Calculated properties

When AlGa4B3P8 (space group Pmm2, No. 25) is calculated with DFT (r2SCAN), the ρ_calc is 3.612 g/cc, the mean distance to the closest neighbouring atom is 2.168 Å, the lattice constant a is 3.587 Å, the cell length b is 7.209 Å, the length of lattice vector c is 10.42 Å and the average first-shell bond length around the P site is 2.212 Å.
We ran DFT (PBEsol) on SnRb2ClBr5 (space group I4mm, No. 107) and found that its E_form is -1.39 eV atom⁻¹.